Calculated properties

| Formula | Symmetry | Case | Theory | Remark | Result |
|---|---|---|---|---|---|
| tetragonal Ir2MnTa | I4/mmm | neutral missing iridium atom, Ir-rich | r2SCAN | - | formation energy 2.9 eV |
| monoclinic Pb2Cd2Sb3 | C2/m | - | r2SCAN+rVV10 | - | total magnetic moment per atom 0.0 Bohr magnetons per atom |
| cubic Cd3HgS4 | P-43m | cobalt interstitial | r2SCAN+rVV10, against HSE06's band edges | - | trap depth of the deepest defect level, relative to the nearest band edge 0.24 eV |
| cubic PtMg2 | Fd-3m | - | r2SCAN | - | calculated bandgap 0.0 eV |
| InSiSe3 | P-31m | - | r2SCAN | - | modulus of rigidity (G) 14 GPa; Young's modulus (Y) 35 GPa |
| G-La2Si2O7 | P21/c | interstitial Cl | r2SCAN, against HSE06's band edges | - | EC − ED 5.20 eV; trap depth of the deepest defect level, relative to the nearest band edge 1.85 eV; defect acceptor level above the valence band edge 1.85 eV |
| FeIr5 | C2/m | - | r2SCAN | - | bulk modulus K 330 GPa |
| orthorhombic scandium orthotantalate (ScTaO4) | Cmmm | - | r2SCAN | - | total magnetic moment per atom 0.0 Bohr magnetons per atom |
| orthorhombic ZrY2O5 | Pnma | - | r2SCAN | - | E_form -3.8 eV atom⁻¹ |
| tetragonal Ga5NiY | P4/mmm | - | r2SCAN | - | mass per unit volume 6.84 g/cm^3; E_hull (compound itself excluded from the hull) 23 meV per atom; atomisation energy per atom 3.76 eV atom⁻¹; DOS(EF) 0.37 per eV per atom |
| orthorhombic HgErRbTe3 | Cmcm | - | HSE06+D3 | - | cell volume per atom 32 Å³/atom |
| trigonal Cd5MgP2Cl6 | P-3m1 | - | HSE06 | - | calculated minimum vertical gap between the valence and conduction bands 3.37 eV |
| orthorhombic CaBaSi | Pnma | - | G0W0 with the Wannier-Mott model (from r2SCAN) | with the binding by the Wannier-Mott model | calculated optical energy gap from BSE on top of G0W0 0.72 eV; lowest direct excitonic transition energy from G₀W₀ and the Bethe–Salpeter equation 0.72 eV |
| rhombohedral ScLuO2(10-11) surface | R-3m | - | r2SCAN+rVV10 | - | surface energy γ 1.5 J/m^2 |
| orthorhombic V6BaO11 | Cmcm | - | r2SCAN+U | - | maximum atomic magnetic moment μ_max 1.45 μ_B; magnetization 0.59 T; lowest energy among non-FM spin configurations, referenced to FM 4 meV per magnetic atom |
| monoclinic Tc3Sb4 | C2/m | - | r2SCAN | - | mass per unit volume 8.76 g/cm^3; E_hull (compound itself excluded from the hull) 44 meV per atom; atomisation energy per atom 4.17 eV atom⁻¹; DOS(EF) 0.30 per eV per atom |
| monoclinic InHg2CuSe4 | Cm | - | r2SCAN | - | cell volume per atom 27 Å³/atom |
| RbYTe2 | P63/mmc | - | r2SCAN+rVV10 | - | mass per unit volume 4.85 g/cm^3; E_hull (compound itself excluded from the hull) -137 meV per atom; atomisation energy per atom 4.20 eV atom⁻¹ |
| FeSi | Pm-3m | - | PBEsol | - | cell volume per atom 10 Å³/atom |
| orthorhombic BeHf3N | Cmcm | - | r2SCAN | - | E_form -0.9 eV atom⁻¹ |
| hexagonal Sn3NiHf5(11-22) surface | P63/mcm | slab: large | r2SCAN | - | DFT-r2SCAN adsorption energy of atomic carbon 0.83 eV |
| orthorhombic Ta2HfC2 | Immm | - | r2SCAN | - | surface energy of the most stable facet and termination 2.24 J/m^2; electron work function for the energetically most favorable surface orientation and termination 3.88 eV |
| monoclinic Mn2Ge3O8(1 0 0) surface | C2/m | atoms: as cut | r2SCAN+U+rVV10 | - | VBM depth below vacuum (semi-local functional) 2.67 eV; semi-local DFT electron affinity (EA) 0.41 eV |
| orthorhombic AlPdCa | Pbcm | - | r2SCAN | - | average formation energy E_f for a vacancy set 1.47 eV |